formula  case  functional  remark  result
β-Si3N4(0001) with 6.0 NH2 and 6.0 NH per nm²  reaction N-H* + SiHCl3 → N-SiHCl2* + HCl (first ligand exchange), 1.50 nm² cell  ωB97M-V//r2SCAN+rVV10 with a CCSD(T) cluster correction  r2SCAN+rVV10 missed its lab check on barriers; a lower path may exist  surface reaction barrier from the adsorbed reactant, E_act 0.60 eV; transition-state energy relative to the separated reactants -0.09 eV; reverse activation barrier measured from the adsorbed final state 0.67 eV; overall energy barrier including desorption (largest rise from any state to a later one) 0.60 eV
glassy Ga₂O₃  H atom (of a hydroxyl; nearest O at 0.969 and 2.55 Å; its O has Ga at 1.87 Å (which has 4 O), Ga at 2.22 Å (5 O)) at interstitial H (charge +1; as a hydroxyl; nearest metals Ga at 2.4 Å, Ga at 2.7 Å, Ga at 3.1 Å, Ga at 3.3 Å and Ga at 3.3 Å)  r²SCAN  such values missed their lab check, which had only other elements; a learned potential made the glass  NQCC C_Q for ²H 0.293 MHz; η (EFG) 0.07
(101)-oriented alpha-cristobalite SiO₂ with 4.9 Q3 Si-OH surface sites per nm²  band of the torsion of SH bonded to Mo (mixed with the Mo-S stretch of SH bonded to Mo; one mode per cell) at the reacting site after the step O-MoOCl3* + H2S → O-MoOCl2(SH)* + HCl (earlier: MoOCl4 binds at O-H and loses Cl as HCl), 1.6 nm² cell  PBEsol  not checked against measurements; the product may have lower forms; less sure, as it couples to atoms that were held  IR band intensity per simulation cell (electric field along the surface normal) 0.0 km/mol
interstitial O near the interface of SiO2 on Si(111)  0.7 Å into the Si from interface 2, bonded to 2 Si at charge 0, bonded to 2 Si at charge -2  HSE06  one site in one model; one charge is only metastable; its rebonding leaves an atom further out short of a bond; its depth differs with its charge; this method missed its lab check  ΔQ between the relaxed geometries of charge states -1 and -2 2.3 amu^½ Å